Calculated properties

LaScGa₂ (space group P4/mmm), -0.5% strain applied along the [001] axis / HISS (remark: without LO-TO splitting) / highest optical phonon frequency at Γ 210 1/cm
MgPtCu₂ (space group P4/mmm) / r2SCAN / mass density 10.62 g/cc / ⟨dNN⟩ 2.664 Å / unit-cell edge length a 3.768 Å / c 3.816 Å / average distance from the Pt site to its 12 nearest neighbors 2.676 Å
K₅CuSb₂ (space group R3̄m) / PBEsol / volume per atom 34.9 Å³ per atom
Li₂RaSnSe₄ (space group I4̄2m) / HSE06 / computed band gap 2.73 eV
PtAuAl₂ (space group Fm3̄m) / PET-OMAD-S (machine-learned potential) / E_f -0.61 eV atom⁻¹
PbSi3O8 (space group P2/m) / r2SCAN (remark: without LO-TO splitting) / highest optical phonon frequency at Γ 925 1/cm
NaLiSrSiO4 (space group I-4) / evGW0@r2SCAN / computed band gap 7.50 eV
CaGeO (space group P4/nmm) / PBEsol / density of electronic states g(E) within roughly 0.2 eV on either side of the Fermi level 0.213 states/eV per atom / intraband plasma frequency ωp (isotropic average) 6.512 eV / intraband plasma frequency ωp (E ∥ ab) 7.942 eV / unscreened plasma frequency along c 1.037 eV / direction-averaged resistivity scaling figure of merit (ρ0λ) 13.27 10⁻¹⁶ Ω m² / (ρλ)_ab 8.948 10⁻¹⁶ Ω m²
LiScAuAl (space group F4̄3m) / MS2 / computed band gap 0.36 eV
InGa₂AlSb₄ (space group P4̄2m) / r2SCAN+rVV10 / conduction-band effective mass 0.04 m0
CaZnSn (space group P6₃mc) / LDA / density of electronic states g(E) within roughly 0.2 eV on either side of the Fermi level 0.114 states/eV per atom
Sn₂Pb₃SeTe₄ (space group R3m) / r2SCAN+rVV10 (remark: doubtful) / conduction-band effective mass 0.13 m0
LaAu2AgAl2 (space group P-3m1) / SevenNet-l3i5 (machine-learned potential) / volume per atom 20.8 Å³ per atom
Ba₂Ag₂Bi₂SeS₅ (space group Pm) / LDA / computed band gap 0.76 eV
SrZnPt₂Sn (space group I4̄m2) / PET-MAD-S 1.6 (machine-learned potential) / volume per atom 21.5 Å³ per atom
Na₃PS₃ (space group R3m) / SevenNet-l3i5 (machine-learned potential) / E_f -0.83 eV atom⁻¹